First-principles data

Al2Ni (I4/mmm, #139), +4.5% shear strain between [001] and [100] | PW91 | DOS within ~0.2 eV of EF: 0.261 states/eV per atom | mean Fermi velocity ⟨vF⟩: 8.044 10⁵ m/s | energy relative to the unstrained structure: 9.479 meV atom⁻¹ | shear stress: 5.084 GPa
NiCuMnFe (Pmmm, #47) | PW91 (remark: not the ground state) | DOS within ~0.2 eV of EF: 0.948 states/eV per atom | mean Fermi velocity ⟨vF⟩: 3.114 10⁵ m/s | spin polarization near EF: -11.87 % | maximum local spin moment: 2.955 μ_B